| Compound | Space group | System | Functional | Magnetic moment [μB per atom] |
|---|---|---|---|---|
| Cr4MnFeB4 | P4/m | on the lattice of Mo4MnFeB4 | DFT (PBE) | 0.6 |